Within PBEsol on HSE06 geometries, a defect pair of substitutional Hf on the Zr site and substitutional Y on the Zr site (Hf$_\text{Zr}$–Y$_\text{Zr}$) in monoclinic ZrO$_2$ [P2$_1$/c] (charge +1, spin 1, about C1 symmetry, nucleus: O with 2 Zr at 2.12 to 2.14 Å, 1 O at 2.26 Å and 1 Y at 2.26 Å, 2.65 Å from the atom with the most spin) is found to have an isotropic ¹⁷O hyperfine constant A$_{iso}$ of -21.3 MHz, a uniaxial hyperfine constant b of the oxygen-17 nucleus (A∥ = a + 2b) of -31.9 MHz, a quadrupolar coupling constant χ of oxygen-17 of -7.35 MHz and a spin-up minus spin-down electron count in the atom's Voronoi cell of 0.423 electrons.
Within PBEsol on HSE06 geometries, Mg on Hf's site next to W on Hf's site in monoclinic HfO2 [P21/c] (charge +1, spin 1/2, about C1 symmetry, nucleus: O with 1 Mg at 2.01 Å and 2 Hf at 2.01 to 2.05 Å, 2.75 Å from the atom with the most spin) (remark: this charge is never the stable one) is found to have an isotropic ¹⁷O hyperfine constant A$_{iso}$ of -6.17 MHz, a uniaxial hyperfine constant b of the oxygen-17 nucleus (A∥ = a + 2b) of -11.6 MHz, a quadrupolar coupling constant χ of oxygen-17 of 1.14 MHz and a spin-up minus spin-down electron count in the atom's Voronoi cell of 0.075 electrons.
Within hybrid DFT (HSE06), Hf on Al's site next to N on O's site in alpha-Al2O3 [R-3c] (charge -1, spin 1/2, about C1 symmetry, nucleus: O with 3 Al at 1.81 to 1.94 Å and 1 Hf at 2.07 Å, 2.07 Å from the atom with the most spin) is found to have an isotropic ¹⁷O hyperfine constant A$_{iso}$ of 2.63 MHz, a uniaxial hyperfine constant b of the oxygen-17 nucleus (A∥ = a + 2b) of -6.89 MHz, a quadrupolar coupling constant χ of oxygen-17 of 2.13 MHz, an asymmetry parameter of the electric-field-gradient (EFG) tensor of 0.52, a spin-up minus spin-down electron count in the atom's Voronoi cell of 0.077 electrons and a l = 1 component of the spin population in the atom's PAW sphere of 0.016 electrons.
Within PBEsol on HSE06 geometries, a defect pair of substitutional Ca on the Ga site and substitutional Fe on the Ga site (Ca$_\text{Ga}$–Fe$_\text{Ga}$) in beta-Ga$_2$O$_3$ (charge +1, spin 3/2, on the Ga site with 6 O at a mean 2.00 Å and the Ga site with 6 O at a mean 2.00 Å, about C1 symmetry, nucleus: O with 1 Fe at 1.87 Å and 2 Ga at 1.89 to 1.93 Å, 1.87 Å from the atom with the most spin) (remark: the ground state is unsure) is found to have an isotropic ¹⁷O hyperfine constant A$_{iso}$ of -4.37 MHz, a uniaxial hyperfine constant b of the oxygen-17 nucleus (A∥ = a + 2b) of -5.42 MHz, a quadrupolar coupling constant χ of oxygen-17 of 6.29 MHz and a spin-up minus spin-down electron count in the atom's Voronoi cell of 0.100 electrons.